{"compound": "(NH₄)₂NaRh(NO₂)₆", "space_group": "Fm3̄, cubic", "method": "r²SCAN", "n(Rh 4d) per atom summed over filled states": 7.7, "VBM-referenced center of mass of the occupied Rh 4d partial DOS [eV]": -2.15, "n(N 2p) per atom summed over filled states": 3.0, "VBM-referenced center of mass of the occupied N 2p partial DOS [eV]": -7.49, "n(H 1s) per atom summed over filled states": 0.4, "VBM-referenced center of mass of the occupied H 1s partial DOS [eV]": -8.13}
{"compound": "BaAg5Ga2", "space_group": "Immm", "method": "r²SCAN", "reflectance at 450 nm [%]": 61, "reflectance at 550 nm [%]": 74, "reflectance at 633 nm [%]": 76, "reflectance at 650 nm [%]": 75}
{"compound": "La₅RuSi₂", "space_group": "Pbam, orthorhombic", "method": "r²SCAN", "distance between the nearest lanthanum and ruthenium atoms [Å]": 2.71, "distance between the nearest lanthanum and silicon atoms [Å]": 3.17}
{"compound": "HfTiAg", "space_group": "P4/nmm", "method": "r²SCAN", "density of states at the Fermi level with spin-orbit coupling [per eV per atom]": 0.53}
{"compound": "Ca₂AuAs₂", "space_group": "C2/m, monoclinic", "method": "r²SCAN", "ε1 at 633 nm": 10, "optical dielectric constant (imaginary part, 633 nm)": 14}
{"compound": "LaFeNi₃Cu", "space_group": "P6̄m2, hexagonal", "method": "r2SCAN + SOC", "magnetic anisotropy energy density [MJ/m³]": -1.76, "magnetocrystalline anisotropy (MCA) [meV per magnetic atom]": -0.97, "spin magnetization μ₀M [T]": 0.50}
{"compound": "Ag₂HfF₆", "space_group": "P2₁/c, monoclinic", "method": "r2SCAN shifted to the HSE06 gap", "photon energy at which the direct absorption coefficient reaches 1 μm⁻¹ [eV]": 5.22, "theoretical excess of the optical onset over the energy gap [eV]": 0.81, "photon energy at which the direct absorption coefficient reaches 10 μm⁻¹ [eV]": 7.44, "optical absorption coefficient for vertical transitions at a wavelength of 589 nm [per μm]": 0.00, "maximum theoretical PV efficiency for a 0.5-micrometer-thick absorber (direct absorption only) [%]": 0.0}
{"compound": "Li₄ReO₅", "space_group": "P1̄, triclinic", "method": "r²SCAN", "conduction-band density-of-states effective mass [m_e]": 2.7, "electron effective density of states (Nc) at 300 K [cm⁻³]": 1.1e+20, "energy offset of the next same-spin conduction band [eV]": 0.14, "absolute energy difference between the majority- and minority-spin conduction band edges [eV]": 0.34, "mh* [m_e]": 13, "hole density-of-states effective mass [m_e]": 8.9}
{"compound": "BiSn₅Se₇", "space_group": "Cmcm, orthorhombic", "method": "r2SCAN+rVV10", "PDOS(EF) of bismuth 6s orbitals per eV per atom of Bi": 0.009, "PDOS(EF) of bismuth 6p orbitals per eV per atom of Bi": 0.22, "PDOS(EF) of tin 5s orbitals per eV per atom of Sn": 0.25, "PDOS(EF) of tin 5p orbitals per eV per atom of Sn": 0.11, "PDOS(EF) of selenium 4p orbitals per eV per atom of Se": 0.36}
{"compound": "BaSrZnIn", "space_group": "F4̄3m, cubic", "method": "r²SCAN", "distance between the nearest barium and indium atoms [Å]": 3.54, "distance between the nearest barium and zinc atoms [Å]": 3.54, "distance between the nearest strontium and zinc atoms [Å]": 3.54}
{"compound": "Sr₂AlVO₆", "space_group": "Fm3̄m, cubic", "method": "r²SCAN", "average partial charge on strontium by Bader partitioning [e]": 1.62, "average partial charge on aluminum by Bader partitioning [e]": 2.59, "average partial charge on vanadium by Bader partitioning [e]": 2.37, "average partial charge on oxygen by Bader partitioning [e]": -1.37}
{"compound": "CaLaCu₂", "space_group": "P2₁/m, monoclinic", "method": "r²SCAN", "L*": 81, "CIE a*": -1, "CIE b*": 11, "chroma (C*ab)": 11}